First-principles data

Ba$_3$In$_4$Sn$_4$ (Immm, no. 71), (121) surface, top layer In, then Sn by DFT-r2SCAN => tensile surface stress averaged over directions 1.0 N/m